Simulation summary

Task: estimate the r2SCAN shifted to the HSE06 gap result for KEu(SO4)2 in P-3m1.
Answer: onset of direct absorption at 1 per μm 2.87 eV, computed onset above band gap 0.03 eV, onset of direct absorption at 10 per μm 2.93 eV, direct absorption at 589 nm 0.00 per μm and efficiency of an ideal solar cell 0.5 μm thick by direct absorption 6.0 %

Q: What does r2SCAN shifted to the HSE06 gap with spin–orbit coupling give for Ca2Pb3(AsO4)3Cl in P6_3/m?
A: The onset of direct absorption at 1 per μm is 4.42 eV, the computed onset above band gap is 0.13 eV, the onset of direct absorption at 10 per μm is 4.75 eV, the direct absorption at 589 nm is 0.00 per μm and the efficiency of an ideal solar cell 0.5 μm thick by direct absorption is 0.0 %.

Q: What does r2SCAN shifted to the HSE06 gap give for Rb2PbSnO4 in Pmn21?
A: The onset of direct absorption at 1 per μm is 3.70 eV, the computed onset above band gap is 0.00 eV, the onset of direct absorption at 10 per μm is 3.87 eV, the direct absorption at 589 nm is 0.00 per μm and the efficiency of an ideal solar cell 0.5 μm thick by direct absorption is 0.6 %.

Q: What does r2SCAN+rVV10 shifted to the HSE06 gap give for ramanite-(Cs) (CsB5O6(OH)4·2H2O)?
A: The onset of direct absorption at 1 per μm is 8.28 eV, the computed onset above band gap is 0.65 eV, the onset of direct absorption at 10 per μm is 9.41 eV, the direct absorption at 589 nm is 0.00 per μm and the efficiency of an ideal solar cell 0.5 μm thick by direct absorption is 0.0 %.

Task: estimate the r2SCAN+U shifted to the HSE06 gap result for V2O3F3 in P1.
Answer: onset of direct absorption at 1 per μm 2.86 eV, computed onset above band gap 0.03 eV, onset of direct absorption at 10 per μm 2.88 eV, direct absorption at 589 nm 0.00 per μm and efficiency of an ideal solar cell 0.5 μm thick by direct absorption 6.2 %

Task: estimate the r2SCAN shifted to the HSE06 gap result for Sm3Tb(PO4)4 in Cm (remark: 4f levels left out).
Answer: onset of direct absorption at 1 per μm 7.79 eV, computed onset above band gap 0.16 eV, onset of direct absorption at 10 per μm 8.04 eV, direct absorption at 589 nm 0.00 per μm and efficiency of an ideal solar cell 0.5 μm thick by direct absorption 0.0 %

Q: What does r2SCAN+rVV10 shifted to the HSE06 gap give for C4H8MgN2O8S in P-1?
A: The onset of direct absorption at 1 per μm is 4.56 eV, the computed onset above band gap is 0.02 eV, the onset of direct absorption at 10 per μm is 4.61 eV, the direct absorption at 589 nm is 0.00 per μm and the efficiency of an ideal solar cell 0.5 μm thick by direct absorption is 0.0 %.

Q: What does r2SCAN shifted to the HSE06 gap give for BaCu(TeO3)2 in C2/c?
A: The onset of direct absorption at 1 per μm is 3.92 eV, the computed onset above band gap is 0.00 eV, the onset of direct absorption at 10 per μm is 3.94 eV, the direct absorption at 589 nm is 0.00 per μm and the efficiency of an ideal solar cell 0.5 μm thick by direct absorption is 0.1 %.

Q: What does r2SCAN shifted to the HSE06 gap give for K2Mg[B6O7(OH)6]2·4H2O in P-1?
A: The onset of direct absorption at 1 per μm is 8.28 eV, the computed onset above band gap is 0.81 eV, the onset of direct absorption at 10 per μm is 9.42 eV, the direct absorption at 589 nm is 0.00 per μm and the efficiency of an ideal solar cell 0.5 μm thick by direct absorption is 0.0 %.

Q: What does r2SCAN+U shifted to the HSE06 gap give for Rb2NiPt2O6 in C2/m?
A: The onset of direct absorption at 1 per μm is 3.60 eV, the computed onset above band gap is 0.08 eV, the onset of direct absorption at 10 per μm is 4.03 eV, the direct absorption at 589 nm is 0.00 per μm and the efficiency of an ideal solar cell 0.5 μm thick by direct absorption is 0.8 %.

Task: estimate the r2SCAN shifted to the HSE06 gap result for CaBiGaO4 in Cmcm.
Answer: onset of direct absorption at 1 per μm 3.48 eV, computed onset above band gap 0.72 eV, onset of direct absorption at 10 per μm 3.53 eV, direct absorption at 589 nm 0.00 per μm and efficiency of an ideal solar cell 0.5 μm thick by direct absorption 1.1 %

Task: estimate the r2SCAN shifted to the HSE06 gap result for KNaSiF6 in Pnma.
Answer: onset of direct absorption at 1 per μm 10.35 eV, computed onset above band gap 0.73 eV, onset of direct absorption at 10 per μm 10.72 eV, direct absorption at 589 nm 0.00 per μm and efficiency of an ideal solar cell 0.5 μm thick by direct absorption 0.0 %

Task: estimate the r2SCAN+rVV10 shifted to the HSE06 gap result for C16H32CoN6O14 in P-1.
Answer: onset of direct absorption at 1 per μm 4.44 eV, computed onset above band gap 0.54 eV, onset of direct absorption at 10 per μm 5.70 eV, direct absorption at 589 nm 0.00 per μm and efficiency of an ideal solar cell 0.5 μm thick by direct absorption 0.0 %

Task: estimate the r2SCAN+rVV10 shifted to the HSE06 gap result for C20H13BrO2S in P-1.
Answer: onset of direct absorption at 1 per μm 3.40 eV, computed onset above band gap 0.05 eV, onset of direct absorption at 10 per μm 3.40 eV, direct absorption at 589 nm 0.00 per μm and efficiency of an ideal solar cell 0.5 μm thick by direct absorption 1.7 %

Q: What does r2SCAN+rVV10 shifted to the HSE06 gap give for RuS3Cl8 in P-1?
A: The onset of direct absorption at 1 per μm is 3.19 eV, the computed onset above band gap is 0.07 eV, the onset of direct absorption at 10 per μm is 3.40 eV, the direct absorption at 589 nm is 0.00 per μm and the efficiency of an ideal solar cell 0.5 μm thick by direct absorption is 2.8 %.

Task: estimate the r2SCAN shifted to the HSE06 gap result for EuTaO4 in C2/c.
Answer: onset of direct absorption at 1 per μm 3.47 eV, computed onset above band gap 0.08 eV, onset of direct absorption at 10 per μm 3.55 eV, direct absorption at 589 nm 0.00 per μm and efficiency of an ideal solar cell 0.5 μm thick by direct absorption 1.5 %

Task: estimate the r2SCAN+rVV10 shifted to the HSE06 gap result for C10H12F8 in P2_1/c.
Answer: onset of direct absorption at 1 per μm 9.11 eV, computed onset above band gap 0.30 eV, onset of direct absorption at 10 per μm 10.47 eV, direct absorption at 589 nm 0.00 per μm and efficiency of an ideal solar cell 0.5 μm thick by direct absorption 0.0 %

Q: What does r2SCAN shifted to the HSE06 gap give for Li3AlMo2O6(AsO4)2 in P-1?
A: The onset of direct absorption at 1 per μm is 4.62 eV, the computed onset above band gap is 0.12 eV, the onset of direct absorption at 10 per μm is 4.77 eV, the direct absorption at 589 nm is 0.00 per μm and the efficiency of an ideal solar cell 0.5 μm thick by direct absorption is 0.0 %.

Q: What does r2SCAN shifted to the HSE06 gap give for RbNH2SO3 in Pbca?
A: The onset of direct absorption at 1 per μm is 8.23 eV, the computed onset above band gap is 1.04 eV, the onset of direct absorption at 10 per μm is 9.13 eV, the direct absorption at 589 nm is 0.00 per μm and the efficiency of an ideal solar cell 0.5 μm thick by direct absorption is 0.0 %.

Task: estimate the r2SCAN shifted to the HSE06 gap result for BaTiSiO5 in C2/c.
Answer: onset of direct absorption at 1 per μm 4.19 eV, computed onset above band gap 0.06 eV, onset of direct absorption at 10 per μm 4.43 eV, direct absorption at 589 nm 0.00 per μm and efficiency of an ideal solar cell 0.5 μm thick by direct absorption 0.0 %

Task: estimate the r2SCAN shifted to the HSE06 gap result for Mg2CdO2(SO4) in P-1.
Answer: onset of direct absorption at 1 per μm 4.80 eV, computed onset above band gap 0.10 eV, onset of direct absorption at 10 per μm 5.92 eV, direct absorption at 589 nm 0.00 per μm and efficiency of an ideal solar cell 0.5 μm thick by direct absorption 0.0 %

Q: What does r2SCAN shifted to the HSE06 gap give for potassium amidozincate (K2Zn(NH2)4) in P-1?
A: The onset of direct absorption at 1 per μm is 3.57 eV, the computed onset above band gap is 0.04 eV, the onset of direct absorption at 10 per μm is 6.08 eV, the direct absorption at 589 nm is 0.00 per μm and the efficiency of an ideal solar cell 0.5 μm thick by direct absorption is 0.9 %.

Task: estimate the r2SCAN shifted to the HSE06 gap with spin–orbit coupling result for NaPb2LaCl8 in P2/m.
Answer: onset of direct absorption at 1 per μm 4.28 eV, computed onset above band gap 0.37 eV, onset of direct absorption at 10 per μm 4.43 eV, direct absorption at 589 nm 0.00 per μm and efficiency of an ideal solar cell 0.5 μm thick by direct absorption 0.0 %

Q: What does r2SCAN+rVV10 shifted to the HSE06 gap give for Sr2(C2HO4)2(C2O4)·2H2O in P2_1/c?
A: The onset of direct absorption at 1 per μm is 5.24 eV, the computed onset above band gap is 0.69 eV, the onset of direct absorption at 10 per μm is 6.25 eV, the direct absorption at 589 nm is 0.00 per μm and the efficiency of an ideal solar cell 0.5 μm thick by direct absorption is 0.0 %.

Q: What does r2SCAN+rVV10 shifted to the HSE06 gap give for C9H12O3 in P-1?
A: The onset of direct absorption at 1 per μm is 5.46 eV, the computed onset above band gap is 0.31 eV, the onset of direct absorption at 10 per μm is 6.22 eV, the direct absorption at 589 nm is 0.00 per μm and the efficiency of an ideal solar cell 0.5 μm thick by direct absorption is 0.0 %.

Q: What does r2SCAN shifted to the HSE06 gap give for K2PtO3 in P6_3/mcm?
A: The onset of direct absorption at 1 per μm is 4.08 eV, the computed onset above band gap is 0.37 eV, the onset of direct absorption at 10 per μm is 4.71 eV, the direct absorption at 589 nm is 0.00 per μm and the efficiency of an ideal solar cell 0.5 μm thick by direct absorption is 0.0 %.

Task: estimate the r2SCAN shifted to the HSE06 gap result for Ba3Ga10GeO20 in C2/m.
Answer: onset of direct absorption at 1 per μm 4.88 eV, computed onset above band gap 0.17 eV, onset of direct absorption at 10 per μm 5.70 eV, direct absorption at 589 nm 0.00 per μm and efficiency of an ideal solar cell 0.5 μm thick by direct absorption 0.0 %

Task: estimate the r2SCAN+rVV10 shifted to the HSE06 gap result for ordered Sr0.5Ca0.5Se in P6_3/mmc.
Answer: onset of direct absorption at 1 per μm 3.54 eV, computed onset above band gap 0.76 eV, onset of direct absorption at 10 per μm 3.80 eV, direct absorption at 589 nm 0.00 per μm and efficiency of an ideal solar cell 0.5 μm thick by direct absorption 0.8 %

Q: What does r2SCAN+rVV10 shifted to the HSE06 gap give for C2H5O6P in P21/c?
A: The onset of direct absorption at 1 per μm is 7.34 eV, the computed onset above band gap is 0.26 eV, the onset of direct absorption at 10 per μm is 8.13 eV, the direct absorption at 589 nm is 0.00 per μm and the efficiency of an ideal solar cell 0.5 μm thick by direct absorption is 0.0 %.

Q: What does r2SCAN+U+rVV10 shifted to the HSE06 gap give for Ca2MnO3Cl in P4/nmm?
A: The onset of direct absorption at 1 per μm is 3.76 eV, the computed onset above band gap is 0.87 eV, the onset of direct absorption at 10 per μm is 4.50 eV, the direct absorption at 589 nm is 0.00 per μm and the efficiency of an ideal solar cell 0.5 μm thick by direct absorption is 0.6 %.

Task: estimate the r2SCAN shifted to the HSE06 gap result for Sr6Bi2O11 in P1.
Answer: onset of direct absorption at 1 per μm 3.41 eV, computed onset above band gap 0.33 eV, onset of direct absorption at 10 per μm 3.70 eV, direct absorption at 589 nm 0.00 per μm and efficiency of an ideal solar cell 0.5 μm thick by direct absorption 1.7 %

Q: What does r2SCAN+rVV10 shifted to the HSE06 gap give for C7H8BiBr3Te in P2_1/c?
A: The onset of direct absorption at 1 per μm is 3.40 eV, the computed onset above band gap is 0.17 eV, the onset of direct absorption at 10 per μm is 3.50 eV, the direct absorption at 589 nm is 0.00 per μm and the efficiency of an ideal solar cell 0.5 μm thick by direct absorption is 1.8 %.